HSE06 on r2SCAN geometries predicts that an In atom (bonded to 5 O and 1 H; to 6 O without the defect; 1.98 Å from the defect) at an O vacancy holding one H (charge +1; as H on metal; the missing O was bonded to 3 In; nearest metals In at 2.0 Å, In at 2.1 Å, In at 2.3 Å, Zn at 2.8 Å and Ga at 3.3 Å) in amorphous indium gallium zinc oxide with an atomic ratio of In:Ga:Zn = 3:1:1 (remark: such values missed their lab check, which had only other elements; a learned potential made the glass; includes a lasting rearrangement of the glass) has a ¹¹⁵In NMR quadrupolar coupling parameter C_Q of -199 MHz.
HSE06 on r2SCAN geometries predicts that an In atom (bonded to 5 O; 2.76 Å from the defect) at interstitial H (charge -1; as a hydroxyl; nearest metals In at 2.4 Å, Ga at 2.5 Å, Ga at 2.7 Å, In at 2.8 Å and In at 2.8 Å) in amorphous indium gallium zinc oxide with an atomic ratio of In:Ga:Zn = 1:4:1 (remark: such values missed their lab check, which had only other elements; a learned potential made the glass; metals trap two of the electrons, and in HSE06 such forms are almost never as stable as charge +1; includes a lasting rearrangement of the glass) has a ¹¹⁵In NMR quadrupolar coupling parameter C_Q of -190 MHz.